Computed values

Q: What does r2SCAN meta-GGA give for Ca2Ag4F9 (space group C2/c)?
A: The DOS at E_F is 0.37 per eV per atom.

Task: estimate the r2SCAN meta-GGA result for tetragonal Ir₉CoFe₂ (space group No. 123).
Answer: DOS at E_F 0.80 per eV per atom